DFT results

crystal	symmetry	system	theory	magnetic-ion share of the DMFT DOS at the gap edge where that share is smaller (0 if gapless or if a wide band sets the gap) [%]
CoIr<sub>3</sub>LaNi	P-6m2	double counting: fixed, bands: pbesol, kelvin: 600	PBEsol+DMFT at 600 K with a fixed double counting	0.00
Fe<sub>3</sub>Ge<sub>4</sub>RhY<sub>2</sub>	P-4m2	double counting: fixed, bands: r2scan, kelvin: 600	r2SCAN+DMFT at 600 K with a fixed double counting	0.00
Co<sub>7</sub>Cr<sub>3</sub>Ga<sub>6</sub>	P4/mmm	-	PBEsol+DMFT at 600 K with a fixed double counting	0.00
PdSiSr	P2<sub>1</sub>3	-	r2SCAN+DMFT at 600 K with a fixed double counting	0.00
YFeC	P42/mmc	double counting: fixed, bands: pbesol, kelvin: 600	PBEsol+DMFT at 600 K with a fixed double counting	0.00
Co2HfO6	P-31m	double counting: fixed, bands: pbesol, kelvin: 600	PBEsol+DMFT at 600 K with a fixed double counting	0.00
CoCrLuSi<sub>2</sub>	P4/nmm	j: 0.78, double counting: fixed, bands: pbesol, kelvin: 600	PBEsol+DMFT at 600 K with J = 0.78 eV and a fixed double counting	0.00
C<sub>2</sub>ThV	P6<sub>3</sub>/mmc	double counting: fixed, bands: r2scan, kelvin: 600	r2SCAN+DMFT at 600 K with a fixed double counting	0.00